First-principles data

| crystal | system | functional | greatest force pulling the fragment of 1 Al and 1 Cl back [eV/Å] | rise of the fragment of 1 Al and 1 Cl at the greatest force [Å] | angle of its flight from the normal (as the fragment of 1 Al and 1 Cl comes clear) [degrees] | kinetic energy of its lateral motion (as the fragment of 1 Al and 1 Cl comes clear) [eV] | kinetic energy of its rotation and vibration (as the fragment of 1 Al and 1 Cl comes clear) [eV] | kinetic energy of the slab (as the fragment of 1 Al and 1 Cl comes clear) [eV] |
|---|---|---|---|---|---|---|---|---|
| initially bare Al(100), then modified (added Cl: 6.3 per nm²) | recoil ejection of AlCl from the surface, kick along the outward normal to the group fragment of 1 Al and 1 Cl as a whole with ligands that it shared with its neighbours, which has 7 Al-Al and 1 Cl-Al bonds to the surface and whose Al lies 5.03 Å below the highest atom, 1.27 nm² cell at 0 K, one trajectory after a recoil of 4.885 eV | r2SCAN molecular dynamics | 1.94 | 1.52 | 33 | 0.12 | 0.26 | 0.72 |